DFT results

Formula	Space group	Case	Theory	E$_{vac}$ − E$_{VBM}$ [eV]
MnSc$_2$TeO$_8$(112) slab	Cmmm	top layer 4 O, then MnSc$_2$Te, from the bulk band edges	HSE06	7.76